Simulation summary

ZnO, substitutional sodium impurity at the zinc site (Na_Zn), defect charge -1, point group C3v; HSE06 at r2SCAN's lattice; mean distance from Na to 4 O neighbours (for the defect's Na): 2.177 Å